When the first transition state in the aqueous cleavage of the Si-O bond of Si(OH)3-OSi(OH)3 (a cluster model of SiO2) by water (helped by acetic acid) (3 further explicit waters, etchant at 1 mol/L, associative path; at this point: Si-O forms and 2 H transfers) is calculated with ωB97M-V/SMD//B3LYP-D4, the Si-O Wiberg bond order (bond to the leaving group) is 0.55, the intrinsic atomic orbital charge on the central Si is 1.87 e, the intrinsic atomic orbital charge on the leaving O is -1.04 e and the Si-O Wiberg bond order (forming bond) is 0.51.

We ran ωB97M-V/SMD//B3LYP-D4 on the first transition state in the aqueous cleavage of the Si-O bond of Si(OSiH3)2(SiH3)-OSiH3 (a cluster model of silicon's native oxide) by HF2⁻ (3 further explicit waters, etchant at 1 mol/L, associative path; at this point: Si-F forms) and found that its Si-O Wiberg bond order (bond to the leaving group) is 0.70, its intrinsic atomic orbital charge on the central Si is 1.51 e, its intrinsic atomic orbital charge on the leaving O is -1.00 e and its Si-F Wiberg bond order (forming bond) is 0.20.